Computed values

HSE06@PBE predicts that AgInAsCl (I212121) has a theoretical band gap Eg of 0.87 eV.
rigid-ion Morse (force field) gives Mg2O6SiSn (R3) (+3% uniaxial strain along [0001], other dimensions held) a total energy per atom referenced to zero strain of 6.942 meV/atom and a uniaxial stress σ (positive in tension) of 6.946 GPa.
PBEsol gives pyrophanite (MnTiO3) (R-3) (on the lattice of ZnTiO3) (remark: doubtful) a hole conductivity effective mass (directional harmonic mean) of 1.949 mₑ.
PBE+U gives delafossite AlAuO2 (R-3m) (remark: doubtful) a D(E) averaged from about 0.2 eV below to about 0.2 eV above EF of 0.059 states/eV per atom.
MS2 gives NaCr2O4 (I41/amd) (on the lattice of NaMo2O4) a theoretical band gap Eg of 0.00 eV.
r2SCAN gives HfO6Sn2Ti (Fm-3m) an E_form of -2.52 eV/atom.
PBEsol predicts that SrFeCO2 (P4/mmm) (-4.5% uniaxial strain along [001], other dimensions held) has a D(E) averaged from about 0.2 eV below to about 0.2 eV above EF of 0.347 states/eV per atom, a spin polarisation in the vicinity of the Fermi level of -7.44 %, a maximum spin magnetic moment on a single atom of 1.717 μB and a uniaxial stress σ (positive in tension) of -22.93 GPa.
LDA predicts that cubic perovskite CsF3Mg has a volume of 13.8 Å^3/atom.
PBEsol gives N2NbTa (P3m1) a length of lattice vector a of 3.137 Å, a lattice parameter c of 6.014 Å, a ρ of 9.777 g/cc and a ⟨dNN⟩ of 1.970 Å.
PBEsol gives dhcp Al (P6_3/mmc) (+3% biaxial strain in the (0001) plane, other dimensions held) a ⟨dNN⟩ of 2.877 Å, a d_min(Al–first shell) of 2.877 Å and a largest Al–ligand distance in the first coordination shell of 2.922 Å.
PBE+D3(BJ) predicts that SnZrS4 (P3m1) has an electron band mass of 0.66 mₑ.
MACE-MPA-0 (machine-learned potential) predicts that antiperovskite Fe3RhN (Pm-3m) (+1% biaxial strain in the (001) plane) has a total energy per atom referenced to zero strain of 1.727 meV/atom and an avg. in-plane stress (+ = tension) of 2.379 GPa.